Simulation summary

HfCl4 adsorption complex on clean Ag(111), undissociated, 0.87 molecules/nm² by rev-vdW-DF2 → shortest bond length between an Hf atom of the adsorbate and an Ag atom of the surface 2.87 Å